compound	theory	remark	result
P21/m MoTe2(001) on I4/mmm Rb2HgO2(001)	r2SCAN+rVV10	-	minimum interfacial distance 3.60 Å; interface dipole potential step ΔV 1.67 eV
Nb(110) [Im3̄m] on top of MgAl₂O₄(110) [Fd3̄m]	r2SCAN+rVV10 with HSE06 band edges	this method failed a lab check: a barrier's change between two metals on one substrate	Schottky barrier Φn 2.45 eV; Schottky barrier Φp 4.82 eV
RhGe contact to 4H-SiC(0001̄)	r2SCAN with HSE06 band edges	this method failed its lab check	Schottky barrier Φn 1.34 eV; Schottky barrier Φp 1.80 eV
IrF₃(011̄2) [R3̄c] grown on GaF₃(011̄2) [R3̄c]	r2SCAN+rVV10 with HSE06 band edges	-	ΔEv (IrF₃ relative to GaF₃) 4.32 eV; ΔEc (IrF₃ relative to GaF₃) -0.21 eV
β-AlInₓGa₁₋ₓO₃ (x = 0.5)/β-(AlₓGa₁₋ₓ)₂O₃ (x = 0.25), (001) orientation, at the in-plane lattice constant of β-AlIn₀.₅Ga₀.₅O₃	a dielectric-dependent hybrid + spin-orbit coupling	this method failed a lab check: barrier for holes	ΔEv (β-AlIn₀.₅Ga₀.₅O₃ relative to β-Al₀.₅Ga₁.₅O₃) -0.074 eV
β-AlGaO₃/β-(AlₓGa₁₋ₓ)₂O₃ (x = 0.625), (001) orientation, at the in-plane lattice constant of β-Al₁.₂₅Ga₀.₇₅O₃	a dielectric-dependent hybrid + spin-orbit coupling	-	ΔEc (β-Al₁.₂₅Ga₀.₇₅O₃ relative to β-AlGaO₃) 0.221 eV; calculated bandgap of β-AlGaO₃ 6.410 eV; calculated bandgap of β-Al₁.₂₅Ga₀.₇₅O₃ 6.701 eV
P4/mmm TaRu(110) on Cm AlGa3N4(010) [wurtzite (11-20)]	r2SCAN+rVV10	this method failed a lab check: work of separation	ideal work of separation (W_sep) 3.58 J/m2
BaₓSr₁₋ₓHfO₃ (x = 0.5)/Y₀.₅Bi₀.₅Sc₀.₂₅Lu₀.₇₅O₃, (001) orientation, at the in-plane lattice constant of Y₀.₅Bi₀.₅Sc₀.₂₅Lu₀.₇₅O₃	a dielectric-dependent hybrid + spin-orbit coupling	-	ΔEv (Ba₀.₅Sr₀.₅HfO₃ relative to Y₀.₅Bi₀.₅Sc₀.₂₅Lu₀.₇₅O₃) -1.545 eV; calculated bandgap of Ba₀.₅Sr₀.₅HfO₃ 6.009 eV; calculated bandgap of Y₀.₅Bi₀.₅Sc₀.₂₅Lu₀.₇₅O₃ 4.147 eV